DFT results

Compound	Case	Functional	Remark	Adatom binding energy E<sub>b</sub>, free-atom reference (positive = bound) [eV]
isolated Ru atom on H–Si(111) with one H bonded to every outermost Si atom	adsorbate–surface reactions permitted	r2SCAN+rVV10	this method missed its lab check; an atom lies within the surface; it reacts with the surface, and a lower structure may well be missing	4.87
single Ni adatom on β-Si3N4(10-10) with 4.5 NH2 and 4.5 NH per nm²	unreacted with the surface	rev-vdW-DF2	the same calculation in r2SCAN+rVV10 missed its lab check; may include a change of the surface itself; an atom lies within the surface; the program warned about an electronic state	1.99